Computed values

Na<sub>3</sub>Mg<sub>2</sub>TcO<sub>6</sub> (space group C2/m, monoclinic) by r2SCAN meta-GGA -> effective electron mass at 3° to the a* axis 5.3 mₑ, electron mass parallel to the b-axis 6.4 mₑ, electron effective mass m<sub>e</sub>* at 3° from c 9.2 mₑ
C<sub>13</sub>H<sub>10</sub>Cl<sub>2</sub>N<sub>2</sub>PtS (space group P-1, triclinic) by r2SCAN+rVV10 -> d<sub>NN</sub>(H–C) 1.08 Å, nearest-neighbour N–N distance 1.28 Å, d<sub>NN</sub>(N–C) 1.37 Å, nearest-neighbour C–C distance 1.38 Å, d<sub>NN</sub>(C–Cl) 1.74 Å, d<sub>NN</sub>(C–S) 1.78 Å
CaCo<sub>6</sub>As<sub>4</sub> (space group P-6m2, hexagonal) by r2SCAN meta-GGA -> PDOS(E<sub>F</sub>) of calcium 3d orbitals per eV per atom of Ca 0.13, PDOS(E<sub>F</sub>) of cobalt 3d orbitals per eV per atom of Co 0.65, PDOS(E<sub>F</sub>) of arsenic 4s orbitals per eV per atom of As 0.018, PDOS(E<sub>F</sub>) of arsenic 4p orbitals per eV per atom of As 0.21
Nb<sub>3</sub>Mo<sub>2</sub>Ru (space group P4/mmm, tetragonal) by r2SCAN meta-GGA -> absorption cross section per unit volume of a small sphere in water from 400 to 700 nm 10 μm²/μm³, absorption cross section per unit volume of a small sphere in water from 700 to 1350 nm 2.9 μm²/μm³
ScPSe<sub>2</sub>S<sub>2</sub> (space group P-1, triclinic) by r2SCAN+rVV10 -> band gap pressure coefficient -89.0 meV/GPa, computed hydrostatic deformation potential of the gap (dE_g/dlnV) 1.93 eV, computed direct band gap deformation potential ∂E<sub>g</sub>,dir/∂ln V 2.26 eV, K 21.7 GPa
TiNb<sub>2</sub>Ge (space group Cmcm, orthorhombic) by r2SCAN meta-GGA -> PDOS(E<sub>F</sub>) of titanium 3d orbitals per eV per atom of Ti 1.05, PDOS(E<sub>F</sub>) of niobium 4d orbitals per eV per atom of Nb 0.58, PDOS(E<sub>F</sub>) of germanium 4s orbitals per eV per atom of Ge 0.008, PDOS(E<sub>F</sub>) of germanium 4p orbitals per eV per atom of Ge 0.11
ordered CdTe<sub>0.2</sub>S<sub>0.8</sub> (space group I-4m2, tetragonal) by HSE06 hybrid DFT -> computed VBM–CBM gap 1.37 eV [expt.: CdTe0.2S0.8 (alloy): optical gap = 2.0 eV (film, direct allowed transition, Tauc plot)]
Li2Tl2USe4 (space group C2/m, No. 12) by r2SCAN+rVV10 -> E<sub>f</sub> -1.17 eV/atom
Ag<sub>3</sub>SnTe<sub>3</sub> (space group R-3, rhombohedral) by r2SCAN+rVV10 -> average QTAIM charge of Ag 0.14 e, average QTAIM charge of Sn 0.79 e, average QTAIM charge of Te -0.40 e
MnRhPdPt (space group Pmmm, orthorhombic) by r2SCAN meta-GGA -> magnetic moment 0.00 μB/atom
Ni8ZnSn2 (space group Immm) by r2SCAN meta-GGA -> d<sub>NN</sub>(Ni–Zn) 2.44 Å, nearest-neighbour Ni–Ni distance 2.46 Å, d<sub>NN</sub>(Ni–Sn) 2.55 Å
Cu<sub>2</sub>Ag<sub>2</sub>Au<sub>5</sub> (space group C2/m, monoclinic) by r2SCAN meta-GGA -> d<sub>NN</sub>(Cu–Au) 2.75 Å, d<sub>NN</sub>(Ag–Au) 2.80 Å
V<sub>4</sub>GaC<sub>2</sub>S (space group P-6m2, hexagonal) by r2SCAN meta-GGA -> magnetic moment 0.00 μB/atom
LaSn<sub>2</sub>Se<sub>4</sub> (space group Cmcm, orthorhombic) by r2SCAN+rVV10 -> reflectance at 450 nm 42 %, reflectance at 550 nm 44 %, reflectance at 633 nm 40 %, reflectance at 650 nm 39 %
V<sub>6</sub>Mo<sub>5</sub>Ni (space group Immm, orthorhombic) by r2SCAN meta-GGA -> E<sub>f</sub> -0.12 eV/atom
C<sub>14</sub>H<sub>14</sub>BrF<sub>3</sub>O<sub>2</sub> (space group P-1, triclinic) by r2SCAN+rVV10 -> computed lowest direct bandgap 3.88 eV
BiSn<sub>3</sub>Se<sub>6</sub> (space group P2<sub>1</sub>/m, monoclinic) by r2SCAN+rVV10 -> bulk elastic modulus 31 GPa
NaTlCa<sub>2</sub>Cl<sub>6</sub> (space group R3, rhombohedral) by r2SCAN+rVV10 -> d<sub>NN</sub>(Ca–Cl) 2.69 Å, d<sub>NN</sub>(Na–Cl) 2.84 Å, d<sub>NN</sub>(Tl–Cl) 3.08 Å
Nb12Sn3Te (space group Pmmm) by r2SCAN meta-GGA -> average interband dielectric loss factor ε″ over the 800–2500 nm band 46
TiNbI6 (space group C2/m, No. 12) by r2SCAN+U+rVV10 -> electron mass parallel to the b-axis 1.1 mₑ, m<sub>e</sub>*[100] 2.4 mₑ, electron m* (∥ c) 48 mₑ
Cs<sub>2</sub>Cd<sub>3</sub>Te<sub>4</sub> (space group Ibam, orthorhombic) by r2SCAN+rVV10 -> electric field gradient V<sub>zz</sub> at Cs 1.35 ×10²¹ V/m², quadrupole asymmetry parameter for cesium 0.23, Cs quadrupolar coupling magnitude 0.112 MHz, highest-frequency Cs NQR line 0.024 MHz, electric field gradient V<sub>zz</sub> at Te -13.4 ×10²¹ V/m², quadrupole asymmetry parameter for tellurium 0.69
NaCaVCl<sub>6</sub> (space group P-31c, trigonal) by r2SCAN+U+rVV10 -> d<sub>NN</sub>(V–Cl) 2.40 Å, d<sub>NN</sub>(Ca–Cl) 2.71 Å, d<sub>NN</sub>(Na–Cl) 2.80 Å
Sc<sub>6</sub>GeSb<sub>2</sub>Se<sub>3</sub> (space group C2/m, monoclinic) by r2SCAN meta-GGA -> ε′(633 nm) 6.5, ε″(633 nm) 11
Tb3Ga5O12 (space group Ia-3d) by r2SCAN meta-GGA -> 2p-projected electron count per O site in the occupied bands 4.9, barycentre of the filled part of the O 2p band referenced to the valence band edge E<sub>v</sub> -1.75 eV